Simulation summary

1. (001) slab of HfO2 in the polar orthorhombic Pca2_1 phase between the SrO faces of shorted SrVO3(001) electrodes, 8 cation planes thick, cubic perovskite SrVO3 strained to fit the film, abrupt single-domain model, polarization counted from cubic fluorite: LDA on r²SCAN+rVV10 geometries (remark: not checked against measurements; the electrode is strained by up to 7.2%; sensitive to spin) E_⊥ in the film (normal to the film plane, negative if opposing P) 2.9 MV/cm
2. bare Ru(0001) surface, C atom (in C4CrO4; bonded to O and Cr, and to Ru of the surface) of reacted Cr(CO)6 (split into C4CrO4 (on Ru) and 2 × CO (on Ru)), at a coverage of 0.99/nm²: r²SCAN+rVV10 (remark: other products may be lower) carbon–oxygen bond length 1.21 Å, carbon–chromium bond length 1.89 Å, interatomic distance of the C-Ru bond (adsorbate to substrate) 2.23 Å, height relative to the topmost heavy atom of the surface before adsorption 2.0 Å
3. H-covered GaN(0001), strained by −3.0% in its plane, reaction H* + H* → H2(g) (recombinative desorption) at two neighbouring top atoms (Ga-H and Ga-H), H on three top atoms in four, 0.99 nm² cell: RPBE//r²SCAN+rVV10 (remark: r2SCAN+rVV10 missed its lab check on barriers) energy barrier 2.41 eV, reverse activation energy from the adsorbed products 0.36 eV
4. wurtzite AlN, Sn_Al, charge +1, atom: N with 3 Al at 1.90 to 1.91 Å and 1 Sn at 2.03 Å, 2.0 Å from the defect: r2SCAN QTAIM atomic charge of N in the ground state -2.12 e, Δq_Bader(N) relative to the pristine bulk 0.28 e
5. non-crystalline InGaZnO4, In atom (with a share of the trapped electrons; neighbours O at 2.13, 2.15, 2.21, 2.40 and 2.43 Å; nearest metal In at 2.84 Å; 3.62 Å from the defect) at interstitial H (charge -1; as a hydroxyl; nearest metals Zn at 2.4 Å, Zn at 2.5 Å, In at 2.6 Å, Zn at 3.0 Å and Ga at 3.4 Å): HSE06 on r²SCAN geometries (remark: such values missed their lab check, which had only other elements; a learned potential made the glass; metals trap two of the electrons, and in HSE06 such forms are almost never as stable as charge +1) ¹¹⁵In quadrupolar coupling constant C_Q 202 MHz, electric-field-gradient (EFG) asymmetry η 0.49
6. amorphous indium zinc oxide with an atomic In:Zn ratio of 1:1, O atom (of those within 4 Å) whose 1s level changes most at an O vacancy (charge +2): LAK with a full core hole on r²SCAN geometries (remark: such values missed their lab check; a learned potential made the glass; some sites aren't minima in HSE06; some sites include a lasting rearrangement of the glass) normalized first moment of the O K-edge absorption spectrum over 528–548 eV (1 eV broadening, calibrated to the measured ZnO peak, 16-site average) 538.26 eV, centre of gravity of the oxygen K-edge X-ray absorption from 528 to 548 eV, with 1 eV broadening and the energy scale set by the measured ZnO peak, smallest of 16 site values 537.83 eV, highest of 16 site-resolved oxygen K-edge absorption centroids (taken from 528 to 548 eV, spectra broadened by 1 eV and calibrated to the experimental ZnO peak) 538.56 eV, 1σ spread of the O K-edge absorption centroid over 16 sites 0.20 eV, mean O K-edge absorption centroid energy of the 6 O atoms bonded to 2 In and 2 Zn (window 528–548 eV, broadening 1 eV, energy scale calibrated to the measured peak of ZnO) 538.30 eV, mean O K-edge absorption centroid energy of the 4 O atoms bonded to 3 In and 1 Zn (window 528–548 eV, broadening 1 eV, energy scale calibrated to the measured peak of ZnO) 538.20 eV
7. an adatom of Se on the S face on free-standing monolayer WSSe (Janus 2H): HSE06 (remark: such sites, shapes and spins missed their lab check) total magnetic moment (spin only) in charge state +1 1 μB, total magnetic moment (spin only) in charge state 0 0.0 μB, total magnetic moment (spin only) in charge state -1 1 μB
8. the second transition state in the aqueous cleavage of the Si-H bond of Si(SiH3)2(OH)-H (a cluster model of silicon) by HF, 3 further explicit waters, etchant at 1 mol/L, associative path; at this point: Si-H breaks and H transfer: B3LYP-D4/C-PCM distance between the central Si and the leaving H 1.829 Å, modulus of the imaginary frequency ω_i 924 cm⁻¹
9. Si0.5Ge0.5(100)-(2×1), with one H on each dimer atom, etch step H2O2(g) → H2O (near the surface, with no covalent bond to it) + O (on its neighbour Si and the site's own Ge), with the surface's Si-Ge (the named bond) parted (the first reaction of H2O2 near the Ge-Si dimer bond of (*Ge)2(*SiH)GeH), 1.22 nm² cell: rev-vdW-DF2//r²SCAN+rVV10 (remark: not checked against measurements; one random arrangement of the alloy) E_ads of the reactant prior to reaction (more negative = stronger binding) -0.22 eV, reaction energy referenced to the separated reactants -4.50 eV
10. gas-phase dissociation ScCl2(NHMe) → ScCl(NHMe) + Cl: r²SCAN-D4//ωB97X-D3(BJ) (remark: not checked against measurements) D_0 5.45 eV
11. β-Si3N4(0001) with NH2 and NH coverages of 6.0 and 6.0 nm⁻², band of the C-H stretch of CH3 bonded to N (mixed with the antisymmetric C-H stretch of CH3 bonded to N; the 2nd highest in wavenumber of 3 such; 3 modes per cell) at the reacting site after the step N-H* + Hf(NMe2)4 → N-Hf(NMe2)3* + HNMe2, in-plane cell area of 1.5 nm²: PBEsol (remark: not checked against measurements; the product may have lower forms; rough, from few k-points) I_IR per cell (in-plane, x + y) 93 km/mol
12. gas-phase ion-pair formation e⁻ + InMe3(OH2) → InMe2(OH2)⁺ + CH3⁻ + e⁻: r²SCAN-D4//ωB97X-D3(BJ) (remark: not checked against measurements) minimum energy thermochemically required for the reaction at 0 K 7.87 eV
13. the gas-phase reaction SiH2I2 + H2O → SiHI2(OH) + H2: r²SCAN-D4//PBE0-D3(BJ) (remark: not checked against measurements; the barrier from the reactants' complex may be much higher) H_TS − ΣH(separated reactants) at 298 K, one step 119.1 kJ/mol
14. TaN(001)/amorphous SiO2/TaN(001) with an excess of 4.0 O atoms nm⁻², model's 3 Ta atoms bonded to five N in the electrode in a stack: PBEsol on r²SCAN geometries (remark: atoms' shifts narrowly missed their lab check; one small model of the interface) mean initial-state Ta 4f binding energy shift relative to the electrode-interior average 0.06 eV, minimum initial-state contribution to the Ta 4f binding-energy shift, measured from the mean line inside the electrode 0.01 eV, highest Ta 4f binding energy shift in the initial-state approximation, relative to the average binding energy in the electrode interior 0.08 eV
15. Lu-doped wurtzite Al0.75Sc0.25N with Lu on 8.33% of cation sites, zero stress, single Al32Sc12Lu4N48 SQS, homogeneous polarization switching via the nonpolar h-BN-like phase: r²SCAN+rVV10 volume per cation site (TS) 22.29 Å³, axial ratio c/a at the transition state 1.278, theoretical E_gap (at the transition state) 2.06 eV
16. surface reaction TiI(ads) → Ti(ads) + I(ads) on Al-terminated Al3Ti(110): rev-vdW-DF2 stretched Ti-I bond length in the TS geometry (bond breaking) 4.96 Å, rigid-slab imaginary frequency at the first-order saddle point, given as a positive number 17 cm⁻¹, Bader charge on the adsorbate in the transition state (net) -0.15 e, ΔE_ZPE‡ for the forward reaction -0.01 eV
17. tmeda adsorbed on Co(0001), tmeda: tetramethylethylenediamine: rev-vdW-DF2 shortest N-Co distance (adsorbate N, surface Co) 2.28 Å, maximum C–N bond distance in the adsorbate 1.49 Å, C-C bond length of the adsorbed species 1.53 Å
18. diffusion of the Al self-interstitial along the Σ7 (321)[-111] symmetric tilt grain boundary in CsCl-type RuAl: RPBE (remark: not checked against measurements) migration barrier along [-111] 0.95 eV
19. a-InGaZnO (In:Ga:Zn = 2:2:1), Zn atom (bonded to 4 O at 1.94 to 2.07 Å), quenched, defect-free, sample ID 4: r2SCAN (remark: such values missed their lab check; a learned potential made the glass) ⁶⁷Zn quadrupole coupling constant (C_Q) 14.6 MHz, electric-field-gradient (EFG) asymmetry η 0.45
20. barium-doped ZrO2, monoclinic P21/c polymorph, 6.25% cation-site substitution, 3.12% of O sites vacant as compensation, Zr30Ba2O62 SQS supercell, one configuration, matched to the polar phase's (001) plane at +2% biaxial strain, own lowest-energy orientation: r²SCAN+rVV10 crystallographic density 5.822 g/cm³, effective polar-mode frequency 337 cm⁻¹
21. hydroxylated m-HfO2(-111) with 2.3 terminal and 2.3 bridging OH groups per nm², band of the umbrella of CH3 bonded to Si (3 modes per cell) at the reacting site after the step O-H* + SiMe3(NMe2) → O-SiMe3* + HNMe2, in-plane cell area of 1.3 nm²: PBEsol (remark: not checked against measurements; the product may have lower forms) out-of-plane IR intensity per cell 15 km/mol
22. antipolar Pbca phase of HfO2 with Mg substituted on 9.38% of the cation sites and 4.69% of the O sites vacant for charge compensation, no applied stress, one SQS realization with cell contents Hf29Mg3O61: r²SCAN+rVV10 (remark: not checked against measurements) shortest pseudocubic lattice parameter 5.006 Å, intermediate pseudocubic lattice constant 5.082 Å, max(a_pc, b_pc, c_pc) 5.169 Å
23. 4H-SiC in P63mc, interstitial Co, net spin 2 μB at charge +1 and 1 μB at charge 0, in a metastable form at charge 0: r2SCAN (remark: one charge is never the lowest (negative U); one vibration describes it poorly; from an extrapolated curve; such barriers missed their lab check, and real ones can be far lower) E_b,n (classical, CC diagram, q = +1 before capture) 0.01 eV, ΔE_b for e⁻ capture (Marcus), initial charge state +1 0.00 eV, Marcus activation energy for hole capture by the defect in charge state 0 0.14 eV
24. gaseous Al(NEt2)2, name: bis(diethylamido)aluminium: ωB97X-D3(BJ) Hirshfeld charge on Al 0.36 e, Hirshfeld charge on each diethylamido ligand -0.19 e, Hirshfeld atomic spin population of aluminum 0.76, Hirshfeld spin population on each diethylamido ligand 0.11
25. Si–Si oxidation in Si(SiH3)3–SiH3 (Si cluster model) by CH3COOOH(aq), one-step oxidation, [etchant] = 1 M, 3 extra explicit H2O: PBE0-D3(BJ)/SMD//B3LYP-D4 (remark: this method missed its lab check) Gibbs energy of activation at 25 °C taken as the largest increase from the reactants or any preceding minimum 96.6 kJ/mol, log10 of the Eyring rate constant per bond (s⁻¹) at 25 °C and 1 M etchant -4.1
26. NO adsorbed on α-quartz SiO2(0001) with 9.7 geminal silanols per nm², coverage 0.70 per nm², intact: RPBE-D3//r²SCAN+rVV10 (remark: the same calculation in r2SCAN+rVV10 missed its lab check) adsorption energy, negative when adsorption is favourable -0.13 eV
27. stack of pseudomorphic Si0.5Ge0.5 on Si(001), interface #2: HISS (remark: not checked against measurements) conduction band offset (CBM of Si less that of Si0.5Ge0.5) -0.13 eV
28. aqueous Si-O bond breaking by two HF etchant molecules in the Si(CH3)(OH)2-OSiH3 cluster model of low-k carbon-doped oxide, 1 M pre-complexed etchant, +3 explicit H2O, associative route: ωB97M-V/SMD//B3LYP-D4 (remark: this method missed its lab check; in ωB97M-V/SMD it lies below a neighboring minimum, so is no barrier from that side) free energy at 25 °C of the third activated complex (cleavage of the Si-O bond) with the separated reactants taken as zero 44.4 kJ/mol
29. reaction Rh(acac)(CO)2* + O* → Rh(CH3C(O)CHC(CH2)O)(CO)2* + OH* on Rh(211), acac: acetylacetonate: harmonic transition-state theory on r²SCAN+rVV10//rev-vdW-DF2 (remark: the same calculation in rev-vdW-DF2 missed its lab check on barriers; the slab's lower magnetic state isn't used) 200 °C forward rate constant per site at unit coverages, log10(k/s⁻¹) -0.6, 300 °C forward rate constant per site at unit coverages, log10(k/s⁻¹) 1.7, 400 °C forward rate constant per site at unit coverages, log10(k/s⁻¹) 3.3, base-10 logarithm of the per-site reverse rate constant in s⁻¹ at 300 °C and unit coverages -2.4
30. Al0.25Ga0.75N grown pseudomorphically on GaN(0001), N atom (bonded to 4 Ga at 1.94 to 1.96 Å; 6.2 Å into the GaN from the interface at the N face (000-1) of GaN) in a stack: HSE06 ΔSCF (remark: atoms' shifts narrowly missed their lab check; one small model of the interface; the alloy is an ordered stand-in) core-level shift (CLS) of N 1s from its mean binding energy at interior sites of the GaN 0.00 eV
31. the gas-phase dissociative electron attachment e⁻ + Ge(SiMe3)Cl3 → GeCl3 + SiMe3⁻: PBE0-D3(BJ)//ωB97X-D3(BJ) (remark: not checked against measurements) minimum energy thermochemically required for the reaction at 0 K 2.61 eV
32. perovskite BaTiO3:Ca (1 Ca_Ba per 8 f.u.), R3m, stress-free, axes a_pc ≤ b_pc ≤ c_pc: r²SCAN+rVV10 (remark: not checked against measurements; functionals give different space groups) a-axis length 3.986 Å, cell length b 3.986 Å, unit-cell edge length c 3.986 Å, formula unit volume V_fu 63.35 Å³, avg. ∠M–X–M (X = anion linking MX₆ octahedra) 172.2 degrees, max. cell-angle deviation from 90° 0.2 degrees